First-principles data

Compound	Space group	System	Method	Remark	Result
TiTaN2	I41/amd	interstitial Sb, an ordered alloy	PBEsol on r2SCAN geometries	not checked against measurements; it pushes an atom of N off its site	dissolution energy of Sb, referenced to bulk Sb 12.88 eV
trimolybdenum silicide (Mo$_{3}$Si)	Pm-3n	N bound to the Mo vacancy, N next to 1 Si and 3 Mo, including the vacancy's formation, N taken from NH3 with release of H2, removed Mo referred to the pure element	PBEsol on rescaled r2SCAN geometries	not checked against measurements	solution energy E$_{sol}$ excluding zero-point energy 3.92 eV; solution energy including r2SCAN zero-point energy 3.49 eV
zirconium mononitride (ZrN)	Fm-3m	He bound to the Zr vacancy, He next to 6 N, including the vacancy's formation, He taken from He gas, removed Zr referred to the pure element	r²SCAN	not checked against measurements	solution energy E$_{sol}$ excluding zero-point energy 3.15 eV; E$_{sol}$ (with ZPE) 3.23 eV
interstitially incorporated Ag in amorphous TiO$_{2}$	-	charge +1, Fermi level at mid-gap, mean over cells' lowest sites	r2SCAN+rVV10 on r2SCAN geometries	not checked against measurements; a learned potential made the glass	E$_{sol}$ (ref. bulk Ag) -0.30 eV; incorporation energy relative to an isolated Ag atom -3.47 eV
dinickel silicide (Ni$_{2}$Si)	Pnma	lithium-for-nickel substitution, the lowest of the inequivalent sites, rich limits set by the pure elements or spontaneous vacancies, ignoring other compounds	PBEsol on r2SCAN geometries	not checked against measurements	solution energy of Li under Ni-rich conditions, relative to bulk Li 0.45 eV; solution energy of Li under Si-rich conditions, relative to bulk Li -0.49 eV
interstitially incorporated P in amorphous Zr$_{41}$Si$_{11}$N$_{48}$	-	relaxed from the largest voids, mean over sites	PBEsol on r2SCAN geometries	not checked against measurements; a learned potential made the glass	E$_{sol}$ (ref. bulk P) -0.43 eV
Ti$_{2}$AlC	P6$_{3}$/mmc	germanium-for-carbon substitution	PBEsol on r2SCAN geometries	not checked against measurements	defect formation energy of dissolved Ge, carbon chemical potential from diamond, Ge from its bulk 3.85 eV
Ta2C	P-3m1	B trapped at a vacancy of Ta, B next to 1 C and 4 Ta, including the vacancy's formation, B taken from α-rhombohedral B, removed Ta referred to the pure element	RPBE on rescaled r2SCAN geometries	not checked against measurements	solution energy E$_{sol}$ excluding zero-point energy 4.09 eV
vanadium disilicide (VSi$_{2}$)	P6$_{2}$22	nitrogen interstitial, most stable site, N next to 2 Si and 3 V, N taken from N2 gas	r²SCAN	not checked against measurements	solution energy E$_{sol}$ excluding zero-point energy 1.75 eV; E$_{sol}$ (with ZPE) 1.79 eV
tantalum mononitride (TaN)	P-62m	iridium-for-tantalum substitution, the lowest of the inequivalent sites, rich limits set by the pure elements or spontaneous vacancies, ignoring other compounds	PBEsol on r2SCAN geometries	not checked against measurements; may not be converged with the cell's size	solution energy of Ir under Ta-rich conditions, relative to bulk Ir 3.91 eV; solution energy of Ir under N-rich conditions, relative to bulk Ir 1.22 eV
La dissolved interstitially in a-SiCN:H with 21% H	-	charge +2, Fermi level at mid-gap, mean over cells' lowest sites	r²SCAN	not checked against measurements; the glass is a bond-switching model; the guest binds to a flaw of the glass in some cells; the glass settled further in some cells; charge or spin leaves the guest in some cells	E$_{sol}$ (ref. bulk La) -2.06 eV; incorporation energy relative to an isolated La atom -5.99 eV
Ta5N6	P63/mcm	Ir on Ta's site, the lowest of the inequivalent sites	optB86b-vdW on r2SCAN geometries	not checked against measurements	solution energy of Ir relative to bulk Ir and bulk Ta 4.54 eV
Nb$_{4}$N$_{3}$	I4/mmm	iron-for-niobium substitution, the lowest of the inequivalent sites	PBEsol on r2SCAN geometries	not checked against measurements	solution energy of Fe relative to bulk Fe and bulk Nb 2.39 eV
an extra Fe atom in organosilicate glass (SiCOH) with two methyl groups to three Si	-	charge +1, Fermi level at mid-gap, mean over cells' lowest sites	PBEsol on r2SCAN geometries	not checked against measurements; the glass is a bond-switching model; an electronic state is unsure	E$_{sol}$ (ref. bulk Fe) 3.79 eV; incorporation energy relative to an isolated Fe atom -1.87 eV
AuAl2	Fm-3m	Mn on Al's site	PBEsol on r2SCAN geometries	not checked against measurements	solution energy of Mn relative to bulk Mn and bulk Al 1.39 eV
an extra Mn atom in organosilicate glass (SiCOH) with two methyl groups to three Si	-	charge +2, Fermi level at mid-gap, mean over cells' lowest sites	HSE06 on r2SCAN geometries	not checked against measurements; the glass is a bond-switching model	incorporation energy relative to an isolated Mn atom -0.76 eV
PtAl2	Fm-3m	Ir on Al's site	PBEsol on r2SCAN geometries	not checked against measurements	solution energy of Ir relative to bulk Ir and bulk Al 1.79 eV
Mo2C	Pbcn	F trapped at a vacancy of Mo, F next to 3 Mo and 1 C, including the vacancy's formation, F taken from F2 gas, removed Mo referred to the pure element	r2SCAN+rVV10 on rescaled r2SCAN geometries	not checked against measurements	solution energy E$_{sol}$ excluding zero-point energy 0.55 eV; solution energy including r2SCAN zero-point energy 0.58 eV
trinickel aluminide (Ni$_{3}$Al)	Pm-3m	S bound to the Al vacancy, S next to 12 Ni, including the vacancy's formation, S taken from H2S with release of H2, removed Al referred to the pure element	r2SCAN+rVV10 on rescaled r2SCAN geometries	not checked against measurements; run without spin, though r2SCAN would give the crystal moments	solution energy E$_{sol}$ excluding zero-point energy 2.13 eV; solution energy including r2SCAN zero-point energy 2.03 eV
TiAlN$_{2}$	I4$_{1}$/amd	Cl bound to the Ti vacancy, Cl next to 6 N and 3 Ti and 1 Al, one Al atom moved from its own site to a site of Ti, including the vacancy's formation, Cl taken from Cl2 gas, removed Ti referred to the pure element	RPBE on rescaled r2SCAN geometries	not checked against measurements	solution energy E$_{sol}$ excluding zero-point energy 7.90 eV; solution energy including r2SCAN zero-point energy 7.95 eV
Re	P63/mmc	interstitial C, most stable site, C next to 6 Re, C taken from diamond	PBEsol on rescaled r2SCAN geometries	the same calculation in r2SCAN missed its lab check on heats of solution	solution energy E$_{sol}$ excluding zero-point energy 0.19 eV
a-GeS$_{2}$	-	one H2O molecule, at one cell's lowest site, centred 2.49 Å from the nearest atom of the undisturbed glass, closest contact O to Ge 1.94 Å	r2SCAN+rVV10	not checked against measurements; a learned potential made the glass	gas insertion energy E$_{ins}$ (w.r.t. the free gas, negative for binding) -1.43 eV; E$_{sol}$(with ZPE) − E$_{sol}$(without ZPE) 0.06 eV
nickel (Ni)	Fm-3m	B–vacancy complex, ferromagnetic, B next to 8 Ni, including the vacancy's formation, B taken from α-rhombohedral B	r2SCAN on rescaled RPBE geometries	not checked against measurements; this functional tends to overestimate metals' moments	solution energy E$_{sol}$ excluding zero-point energy 0.98 eV
vanadium (V)	Im-3m	chlorine interstitial, most stable site, Cl next to 6 V, Cl taken from HCl with release of H2	r²SCAN	not checked against measurements; run without spin, though r2SCAN would give the crystal moments	solution energy E$_{sol}$ excluding zero-point energy 1.71 eV; E$_{sol}$ (with ZPE) 1.73 eV
an extra Na atom in amorphous Ta36Si14N50	-	relaxed from the largest voids, mean over sites	r²SCAN	not checked against measurements; a learned potential made the glass; the glass settled further at some sites; an estimate, as the glass settled further at some sites	E$_{sol}$ (ref. bulk Na) -0.17 eV
interstitially incorporated Ir in amorphous Na$_{2}$Si$_{2}$O$_{5}$	-	charge -1, Fermi level at mid-gap, mean over cells' lowest sites	r²SCAN	not checked against measurements; a learned potential made the glass	E$_{sol}$ (ref. bulk Ir) 4.71 eV; incorporation energy relative to an isolated Ir atom -2.40 eV
a-SiOₓ with x = 1.75 and one extra Ir atom	-	charge -1, Fermi level at mid-gap, mean over cells' lowest sites	PBEsol on r2SCAN geometries	not checked against measurements; the glass is a bond-switching model	E$_{sol}$ (ref. bulk Ir) 2.74 eV; incorporation energy relative to an isolated Ir atom -5.63 eV
densified a-SiO$_{2}$ with one extra In atom	-	charge +2, Fermi level at mid-gap, mean over cells' lowest sites	HSE06 on r2SCAN geometries	not checked against measurements; the glass is a bond-switching model	incorporation energy relative to an isolated In atom 0.88 eV
RuTi	Pm-3m	beryllium-for-ruthenium substitution, rich limits set by the pure elements or spontaneous vacancies, ignoring other compounds	optB86b-vdW on r2SCAN geometries	not checked against measurements	solution energy of Be under Ru-rich conditions, relative to bulk Be 1.48 eV; solution energy of Be under Ti-rich conditions, relative to bulk Be -0.04 eV
titanium monocarbide (TiC)	Fm-3m	osmium-for-carbon substitution, rich limits set by the pure elements or spontaneous vacancies, ignoring other compounds	optB86b-vdW on r2SCAN geometries	not checked against measurements	solution energy of Os under Ti-rich conditions, relative to bulk Os 6.13 eV; solution energy of Os under C-rich conditions, relative to bulk Os 6.99 eV
amorphous GeO2	-	one H2 molecule, at one cell's lowest site, centred 2.91 Å from the nearest atom of the undisturbed glass, closest contact H to O 2.69 Å	r2SCAN on r2SCAN+rVV10 geometries	not checked against measurements; a learned potential made the glass	gas insertion energy E$_{ins}$ (w.r.t. the free gas, negative for binding) -0.03 eV
palladium silicide (Pd$_{2}$Si)	P-62m	helium interstitial, most stable site, He next to 9 Pd and 2 Si, host Si displaced off the lattice sites, He taken from He gas	PBEsol on rescaled r2SCAN geometries	not checked against measurements	solution energy E$_{sol}$ excluding zero-point energy 2.58 eV; solution energy including r2SCAN zero-point energy 2.65 eV